Calculations on CoRhSb₄ (space group Pc) with DFT (PBEsol) yield a heat of formation of -0.35 eV per atom. With r2SCAN meta-GGA, we obtain for the (10-10) Sc₃RuGa₂Al₃ surface (space group P-62m) (d_slab = 17.2 Å) a surface energy γ of 1.67 J/m^2. With HSE06 hybrid DFT, we obtain for Pt-site Pd (site 1 of 2) in Pt₄Cu₃ (space group R3) (1-in-16 replacement) a density of states within about 0.4 eV of the Fermi energy of 0.504 states/eV per atom. With SG4, we obtain for a (001) thin film of AlSn₄ (~13 Å thick, outermost Sn replaced by Pb) a WF of 3.76 eV. Calculations on Ag substituting for Rh in Sc4Rh2CoZn (space group R-3m) (1 in 8) with r2SCAN meta-GGA yield a lattice parameter a of 4.557 Å, a cell parameter along the c axis of 22.46 Å, a mean dopant-site bond length (CN = 14) of 3.021 Å and a per-atom volume change ΔV/V_0 of 1.332 %. With r2SCAN meta-GGA, we obtain for Ti substituting for Sc in ScPtGa (space group Pnma) (1 in 8) a density of states within about 0.4 eV of the Fermi energy of 0.464 states/eV per atom. Calculations on Ni-site Ag (site 2 of 7) in CoNi₇Ge₄ (space group Pm) (1-in-14 replacement) with r2SCAN meta-GGA yield a ΔE_sub of 1.78 eV. Calculations on Ni-site Pd in MgNiSn₂ (space group Cmmm) (1-in-9 replacement) with DFT (PBEsol) yield a density of states within about 0.4 eV of the Fermi energy of 0.367 states/eV per atom. With PET-OMAD-S (machine-learned potential), we obtain for SrIn₂P₂ (space group R-3m) a Voigt–Reuss–Hill shear modulus of 36.39 GPa, a Young's modulus (Voigt–Reuss–Hill average) of 89.07 GPa, an elastic stiffness c11 of 109.0 GPa, an elastic stiffness c12 of 25.13 GPa, an elastic stiffness c13 of 29.20 GPa and an elastic stiffness c33 of 98.82 GPa. Calculations on the (11-20) KMnVF₆ surface (space group P312) (d_slab = 8.2 Å) with DFT (PBEsol) yield an IP of 4.37 eV. With DFT (PBEsol), we obtain for RhSn₄ (space group P4/nbm) a computed VBM–CBM gap of 0.00 eV. With r²SCAN+D3(BJ), we obtain for ordered Al₀.₅Ga₀.₅Se (space group Cm) a heat of formation of -0.76 eV per atom. With HISS, we obtain for the (110) Y₃PdCu₂ surface (space group P4/mmm) (d_slab = 9.7 Å) a computed VBM–CBM gap of 0.00 eV. With r2SCAN meta-GGA, we obtain for InGa3P2As2 (space group P-4m2) a lattice parameter a of 3.998 Å and a cell parameter along the c axis of 11.40 Å. With r2SCAN meta-GGA, we obtain for the (11-20) surface of SrPdSb (space group P-6m2) (9.1 Å film) a density of states within about 0.2 eV of the Fermi energy of 0.691 states/eV per atom. Calculations on CrPt₂Ni (space group P4/mmm) with r²SCAN+rVV10 yield a density of states within about 0.4 eV of the Fermi energy of 0.923 states/eV per atom, a spin polarisation near the Fermi level of 26.51 % and a largest on-site spin moment of 3.037 μ_B. With DFT-LDA, we obtain for neutral antisite Sc on the Ni sublattice in Sc₄Ru₂NiGa (space group R-3m) (periodic cell with 32 atoms) a density of states within about 0.4 eV of the Fermi energy of 0.681 states/eV per atom. With r²SCAN+rVV10, we obtain for the (110) Ni₂AgCu₅ surface (space group Pmm2) (d_slab = 10.4 Å) a computed VBM–CBM gap of 0.00 eV. Calculations on a neutral Se-site vacancy (next to 3 Zr) in LiZrMn₂Se₆ (space group P-3m1) (periodic cell with 30 atoms) with HSE06 hybrid DFT (remark: doubtful) yield a total magnetic moment per cell of 23 μ_B. Calculations on Pb substituting for Hf in Hf2GaN (space group R-3m) (1 in 14) with DFT (PBEsol) yield a density of states within about 0.4 eV of the Fermi energy of 0.361 states/eV per atom. Calculations on the (10-10) Ag₂V₃S₆Se surface (space group P-62m) (d_slab = 4.7 Å) with DFT (PBEsol) yield a surface energy γ of 1.17 J/m^2. With DFT (PBEsol), we obtain for ordered Mg₀.₄Cd₀.₄Hg₀.₂Se₀.₂Te₀.₈ (space group Cm) a heat of formation of -0.54 eV per atom. Calculations on the (0001) Ni₃Au₂In₂ surface (space group R-3m) (d_slab = 13.3 Å) with r²SCAN+rVV10 yield a density of states within about 0.2 eV of the Fermi energy of 0.519 states/eV per atom. With r²SCAN+D3(BJ), we obtain for Ag₂CuSnSe₄ (space group I-4) (remark: doubtful: it includes the strain energy of another functional's geometry) a heat of formation of -0.24 eV per atom.